## Si2 adsorbed on Si-terminated CoSi2(111)
RPBE//rev-vdW-DF2 results
remark: the same calculation in rev-vdW-DF2 missed its lab check
E_f (vs. SiH4(g), H2(g)): 0.17 eV

## cation–anion codoped Pca2₁ Hf0.5Zr0.5O2 (Ga on 6.25% of cation sites, F on 3.12% of anion sites), stress-free, one quasi-random Hf15Zr15Ga2O62F2 cell, single domain, axis 1 the long one and 3 along the polarization as counted from fluorite
HSE06 results
remark: not checked against measurements
33 component of the piezoelectric strain tensor d: -1.6 pm/V
31 component of the piezoelectric strain tensor d: -7.0 pm/V
32 component of the piezoelectric strain tensor d: -1.6 pm/V
15 component of the piezoelectric strain tensor d: -7.8 pm/V
24 component of the piezoelectric strain tensor d: 7.5 pm/V
effective thin-film piezoelectric constant d33,f, clamped in plane, along c: -3.64 pm/V

## gas-phase dissociative ionization e⁻ + AlCpH2 → AlH2 + Cp⁺ + 2 e⁻
B2GP-PLYP-D3(BJ)//ωB97X-D3(BJ) results
remark: not checked against measurements
0 K thermochemical threshold energy: 11.57 eV

## amorphous In-Zn oxide (In:Zn = 1:3), Zn atom (bonded to 4 O; 3.59 Å from the defect) at an O vacancy (charge +2; the missing O was bonded to 4 Zn; nearest metals Zn at 2.4 Å, Zn at 2.5 Å, Zn at 2.6 Å, Zn at 2.6 Å and Zn at 3.3 Å)
LAK on r²SCAN geometries results
remark: such values missed their lab check; a learned potential made the glass; includes a lasting rearrangement of the glass
⁶⁷Zn NMR quadrupolar coupling parameter C_Q: -26.9 MHz

## bare ruthenium(0001), reaction HfCl4 → HfCl3* + Cl* at a full inhibitor layer of trimethylamine (bound by NMe3 → C3H8N* + ½ H2; 3.2 per nm²), less one molecule per cell,, 1.57 nm² cell
r²SCAN+rVV10 results
Hf–Cl distance between the reacting atoms in the transition state: 3.01 Å
Hf–Ru distance between the reacting atoms in the transition state: 2.60 Å
Cl–Ru distance between the reacting atoms in the transition state: 2.59 Å

## atomic H adsorbed on bare α-MoO3(010), coverage 0.77 per nm²
r²SCAN+rVV10 results
length of the shortest adsorbate-to-surface H-O bond: 0.97 Å

## monoclinic HfO2, silicon–nitrogen defect pair (Si_Hf–N_i), charge +1, C1 symmetry, local vibrational mode: the 3rd highest of 4, mainly a stretch of O-Si
r²SCAN results
fraction of the mode's kinetic energy on one O atom 1.64 Å from the defect Si atom: 0.48
fraction of the mode's kinetic energy localized on the defect's Si atom: 0.18
fraction of the mode's kinetic energy on one O atom 1.62 Å from the defect Si atom: 0.17
fraction of the mode's kinetic energy on one O atom 1.42 Å from the defect N atom: 0.03
fraction of the mode's kinetic energy on one O atom 1.65 Å from the defect Si atom: 0.03
fraction of the mode's kinetic energy localized on the defect's N atom: 0.03

## Ni(PF3)2(ads) → Ni(PF3)(ads) + PF3(ads) on mixed-terminated (Al/Ni) NiAl(110)
harmonic transition-state theory on rev-vdW-DF2 results
remark: this method missed its lab check on barriers
decadic logarithm of the forward rate coefficient in s⁻¹ at 200 °C: 6.8
decadic logarithm of the forward rate coefficient in s⁻¹ at 300 °C: 7.8
decadic logarithm of the forward rate coefficient in s⁻¹ at 400 °C: 8.5
log10(k_rev/s⁻¹) at 300 °C, per site at unit coverages: 10.5